DFT results

RPBE run on a single N adatom on Mo(100) (remark: the same calculation in r2SCAN+rVV10 missed its lab check on barriers; probably depends on the cell's size) finished: surface migration energy by the hopping mechanism, easiest direction = 0.882 eV
HSE06//r2SCAN+rVV10 run on one Ni adatom on Si(111):F (one F on each surface Si) (remark: the same calculation in r2SCAN+rVV10 missed its lab check on barriers; it lies within the top layers, so is no ordinary adatom; the saddle lies beneath the surface; an idealized termination) finished: surface migration energy by the hopping mechanism, easiest direction = 0.240 eV